{"compound": "the gas-phase ligand exchange SiBr4 + SiH2Cl2 → SiHBr3 + SiHBrCl2", "method": "ωB97X-D3(BJ)", "298 K reaction entropy at 1 bar [J/(mol K)]": 21.3, "zero-point energy difference (products minus reactants) [kJ mol⁻¹]": 1.5}
{"compound": "molybdenite (molybdenum(IV) sulfide)", "space_group": "P63/mmc, hexagonal", "system": "aluminum in an interstitial position, chemical potentials referenced to the elemental phases", "method": "HSE", "remark": "a lower state may be missing; not checked against measurements", "formation energy at the VBM for charge state +3 [eV]": 0.24}
{"compound": "Mg-substituted SiGe (F-43m, 3.12% Mg occupancy on the Si site, 7.3×10²⁰ cm⁻³)", "system": "chemically ordered alloy, periodic neutral impurities, r2SCAN lattice of the undoped host, spin-orbit coupling neglected", "method": "TASK on r²SCAN geometries", "remark": "the same calculation in HSE06 missed its lab check", "m_opt (pristine host, rigid-band model, equal hole density) [mₑ]": 0.321, "unscreened plasmon energy of the undoped host at matched hole density in the rigid-band approximation (RBA) [eV]": 2.51}
{"compound": "CuAu-ordered GaAlAs2", "space_group": "P-4m2", "system": "interstitial Co, an ordered alloy", "method": "r²SCAN with HSE06 band edges", "remark": "a lower state may be missing; a charge may not be stable; a further charge may be stable", "lowest stable defect charge state [e]": -1}
{"compound": "clean Ge(001)-(2×1) surface", "system": "reaction PH2C(CH3)3(g) → PHC(CH3)3* + H* (dissociative adsorption) at neighbouring atoms of two dimers in one row (bare Ge and bare Ge), in-plane supercell area 2.56 nm²", "method": "rev-vdW-DF2//r²SCAN+rVV10", "remark": "r2SCAN+rVV10 missed its lab check on barriers", "barrier height referenced to the adsorbed state [eV]": 0.82, "energy of the transition state above the separated reactants [eV]": -0.42, "energy barrier of the reverse step [eV]": 0.67}
{"compound": "surface step SiH3OC(CH3)(CHC(CH3)(O))* → acac* + SiH3* on the Ni/Si-terminated NiSi(010) surface (axes b < a < c)", "system": "acac: acetylacetonate", "method": "r²SCAN+rVV10//rev-vdW-DF2", "remark": "not checked against measurements; a lower, chelated state may have been missed; a pose with a barely broken bond is lower", "reaction energy at infinite separation of the adsorbed species [eV]": -0.42}
{"compound": "amorphous In-Ga oxide (In:Ga = 2:1)", "system": "O atom (neighbours Ga at 2.03 Å (which has 6 O), Ga at 2.03 Å (5 O), In at 2.21 Å (6 O), In at 2.21 Å (6 O)), defect-free, quenched sample 2, 1 eV broadening, energy scale calibrated to ZnO's measured peak", "method": "LAK with a full core hole on r²SCAN geometries", "remark": "such values missed their lab check; a learned potential made the glass", "rising-edge energy at 0.25 Mb in the O K-edge absorption spectrum [eV]": 531.94, "spectral centroid Ec of the oxygen K-edge absorption in the range 528 to 548 eV [eV]": 538.74, "O K-edge NEXAFS peak position (1st of 3) [eV]": 534.7, "photon energy of O K-edge absorption peak 2 of 3 [eV]": 538.8, "position of the 3rd of 3 oxygen K-edge X-ray absorption peaks [eV]": 541.0}
{"compound": "(10-14) surface of CoCl2 with one extra CoCl2 unit", "system": "reaction Co* + 2 Cl* + 2 NMe3(g) → CoCl2(NMe3)2(g) at the added Co atom (originally bonded to 4 Cl), 1.49 nm² slab cell", "method": "RPBE//r²SCAN+rVV10", "remark": "not checked against measurements; its electronic state is in doubt", "overall energy of reaction per atom etched [eV]": -1.08}